Within r²SCAN+D3(BJ)-ATM, monoclinic Ga1 O4 V1 (C2/m, No. 12) is found to have a hole conductivity effective mass (directional harmonic mean) of 2.051 m₀.
A two-dimensional structure of monoclinic Ge1 S4 Se6 Sn4 (Cm, No. 8) (2 layers thick) was studied in r²SCAN+D3(BJ)-ATM, where its hole conductivity effective mass (directional harmonic mean) equals 0.375 m₀.
Within vdW-DF-cx, hexagonal Ag1 Au1 Cs6 O2 (P-6m2, No. 187) (remark: doubtful) is found to have a hole conductivity effective mass (directional harmonic mean) of 7.090 m₀.
Within MS-PBEl, monoclinic Ag1 As2 Cs4 Cu1 (C2/m, No. 12) is found to have a hole conductivity effective mass (directional harmonic mean) of 1.347 m₀ and an enthalpy of mixing ΔH_mix from the Cmcm end members Cs2AgAs and Cs2CuAs of 1.312 meV atom⁻¹.
Within M06-SX, cubic Cu3 In1 Se4 Ti1 (P-43m, No. 215) (remark: doubtful) is found to have a hole conductivity effective mass (directional harmonic mean) of 3.749 m₀.
Cs2La2SnPbF12 (P3) was studied in GGA-PBEsol (remark: doubtful), where its hole conductivity effective mass (directional harmonic mean) equals 5.420 m₀.
Within HISS, orthorhombic Ba2 Ca1 F6 (Immm, No. 71) (remark: doubtful) is found to have a hole conductivity effective mass (directional harmonic mean) of 3.918 m₀.
A two-dimensional structure of monoclinic F8 Ge2 Zr1 (C2/m, No. 12) (2 layers thick) was studied in rVV10, where its hole conductivity effective mass (directional harmonic mean) equals 1.681 m₀.